DFT results

## alpha-quartz silica, fluorine-aluminum pair (F_O–Al_Si), -1 charge state, S = 1/2, symmetry close to C1
DD-PBE0 on HSE06 geometries results
remark: this charge is never the stable one
summed spin population Σρ(Al): 0.04 electrons
summed spin population Σρ(F): 0.14 electrons
summed spin population Σρ(O): 0.25 electrons
summed spin population Σρ(Si): 0.57 electrons

## the gas-phase dissociative ionization e⁻ + C6F12O → CF3CFC(O)CF(CF3)2 + F⁺ + 2 e⁻, parent molecule: perfluoro(2-methyl-3-pentanone)
ωB97M-V//ωB97X-D3(BJ) results
thermochemical threshold at 0 K: 21.96 eV

## NiAl (nickel monoaluminide) (Pm-3m), surface step running in the [011] direction on the (100) facet with aluminum termination, unreconstructed, one layer high, from the vicinal (3 -1 1) surface with terraces 6.1 Å wide, second lowest-energy edge termination in PBEsol at midway chemical potentials, whose least coordinated atom is Al with 6 neighbours, stoichiometric, mean over the Ni atoms with 13 neighbours within 2.98 Å
GGA-PBEsol results
outward displacement from the bulk position normal to the vicinal surface: 0.04 Å
average change from bulk in the lengths of bonds to neighboring atoms: 0.2 %
centre of the occupied d band (εd − EF): -2.36 eV

## AlF2I adsorbed on the Al-terminated Al3Ta(110) surface
RPBE//rev-vdW-DF2 results
remark: the same calculation in rev-vdW-DF2 missed its lab check
ΔE_ads (negative for stable adsorption): -1.75 eV
formation energy ΔEf with respect to solid aluminum and gaseous HF, HI and H2: -4.99 eV

## charge-compensated Cr-doped tetragonal Hf0.5Zr0.5O2 (P42/nmc) with Cr on 6.25% of cation sites and vacancies on 1.56% of O sites, cell and ions relaxed to zero stress, single Hf15Zr15Cr2O63 SQS cell
r2SCAN+rVV10 results
remark: this method missed its lab check; the tetragonal cell is distorted, and is tetragonal only on average
one third of the trace of the static dielectric tensor at fixed strain: 35.6
smallest principal component of the clamped static dielectric tensor: 19.6
intermediate principal clamped static permittivity ε^S: 38.7
largest principal low-frequency dielectric constant, clamped (fixed strain): 48.4

## a-InGaZnO4 obtained at a quenching rate of 3 K ps⁻¹, Ga atom (bonded to 5 O; 3.11 Å from the defect) at an O vacancy (charge +2; the missing O was bonded to 3 In and 1 Zn; nearest metals In at 2.2 Å, In at 2.3 Å, In at 2.6 Å, Zn at 2.7 Å and Ga at 3.1 Å)
r²SCAN results
remark: not checked against measurements; a learned potential made the glass; without the cell's charged background, about 0.2 eV higher per unit of positive charge; with the core hole its sign may differ
Ga 1s binding energy shift in the initial-state approximation, relative to the Ga mean in the pristine film: 0.19 eV
initial-state contribution to the Ga 1s binding energy shift, referenced to the same atom with no defect present: 0.18 eV

## splitting of AlH2(CH3)* into AlH2* + CH3* on the mixed aluminum/scandium-terminated Al3Sc(111) surface
harmonic transition-state theory on rev-vdW-DF2 results
remark: this method missed its lab check on barriers
log10(k1/s⁻¹), forward step, T = 200 °C: 3.2
log10(k1/s⁻¹), forward step, T = 300 °C: 4.7
log10(k1/s⁻¹), forward step, T = 400 °C: 5.8
log10 of the reverse reaction rate per site in s⁻¹ at unit coverages and 300 °C: 7.3
log10 of the probability of reaction per surface impingement from the gas at 300 °C: 0.0

## ordered Ge0.25Si0.75 (P-4m2), iron at an interstitial site (Fe_i), alloy with ordered site occupancies
r2SCAN with HSE06 band edges results
remark: a lower state may be missing; a further charge may be stable; this method missed its lab check
highest stable defect charge state: 1 e
lowest thermodynamically stable charge state: 0.00 e

## dissociative electron capture by SnCl2(NH2)2 in the gas phase giving SnCl2(NH2) + NH2⁻
r2SCAN-D4//ωB97X-D3(BJ) results
remark: not checked against measurements
thermochemical threshold at 0 K: 2.21 eV

## GaN (gallium nitride), arsenic at the nitrogen position (As_N), charge +1, spin 1/2, about C1 symmetry, nucleus: Ga with 3 N at 1.90 to 1.91 Å and 1 As at 2.36 Å, 2.36 Å from the atom with the most spin
HSE results
remark: the isotropic part lacks core polarization
smallest-magnitude principal value of the ⁶⁹Ga hyperfine tensor: -38.0 MHz
⁶⁹Ga principal hyperfine coupling constant (second largest in magnitude): -143 MHz
largest-magnitude principal value of the ⁶⁹Ga hyperfine tensor: -144 MHz

## an isolated pair of neutral Cr and Sb atoms, lowest electronic state found, head-on collision, by centre-of-mass energy
scalar-relativistic MP2 results
remark: not checked against measurements
closest-approach distance at 1 eV: 2.018 Å
closest-approach distance at 3 eV: 1.890 Å
closest-approach distance at 10 eV: 1.670 Å
closest-approach distance at 30 eV: 1.415 Å
closest-approach distance at 100 eV: 1.124 Å

## N atom at an interstitial site inside a suspended 2H-WS2 monolayer
r2SCAN+rVV10 results
remark: the same atoms are lower as another defect; not checked against measurements
binding energy of the free neutral atom to the sheet (positive if bound): 1.06 eV

## Ge–Si oxidation reaction between HO2⁻ and the GeH(GeH3)(SiH3)–SiH3 molecular cluster model of SiGe in aqueous solution, stepwise oxidation mechanism, 3 additional explicit waters, etchant concentration 1 mol/L
PBE0-D3(BJ)/SMD//B3LYP-D4 results
remark: this method missed its lab check
Gibbs free energy of the reactant complex relative to the separated reactants at 25 °C: 19.8 kJ/mol
free energy of the Si–O bond-forming transition state TS1 relative to the isolated reactants at 25 °C: 37.0 kJ/mol
relative Gibbs free energy of Int1 (bond unbroken, 25 °C, separated reactants = 0): 11.0 kJ/mol
free-energy change at 25 °C from the separated reactants to the second intermediate (in which the bond is broken and the site left vacant): 14.9 kJ/mol
Gibbs energy of the third transition state relative to the separated reactants (Ge-O forms and O-O breaks, 25 °C): 46.8 kJ/mol
ΔG of the product complex vs. separated reactants (25 °C): -390.4 kJ/mol

## slab model of the tetragonal HfO2 (101) surface (P42/nmc, free-standing, 5 cation layers), Miller indices refer to a 3.6 × 3.6 × 5.2 Å cell, 2 O per 45 Å² cell on each surface replaced by 2 F each
r2SCAN+rVV10 results
remark: not checked against measurements; it may have no barrier to the lower form; only metastable
surface energy σ (mean of both faces, relative to the crystal and free HF and H2O at 0 K): -0.09 J/m^2
ΔE vs. bulk m-phase (P21/c) and free HF and H2O at 0 K: 104.1 meV per cation
E(products) − E(reactants) per O replaced by 2 F when the clean slab reacts with HF and liberates H2O: -2.290 eV
energy relative to the most stable structure found for this film: 20 meV per cation
absolute value of the vacuum-level discontinuity across the film: 0.02 eV
IE shift vs. bare film (from bulk Ev, avg. of both faces): 1.53 eV

## 4H-SiC (P63mc), P on C's site next to a vacancy of C, 4H polytype, charge +2, spin 1/2, on the quasi-cubic site of C and the quasi-cubic site of C, about C1 symmetry, nucleus: Si with 3 C at 1.87 to 1.91 Å and 1 Si at 2.63 Å, 3.31 Å from the atom with the most spin
r2SCAN on HSE06 geometries results
remark: the isotropic part lacks core polarization
²⁹Si isotropic hyperfine coupling constant: -31.2 MHz
silicon-29 dipolar hyperfine coupling constant (A∥ − A_iso)/2: -8.69 MHz

## removal of OH from gaseous MoO2(OH) to leave MoO2
CCSD(T)//ωB97X-D3(BJ) results
remark: not checked against measurements; some of this molecule's thresholds have a large triples correction
BDE at 0 K: 4.93 eV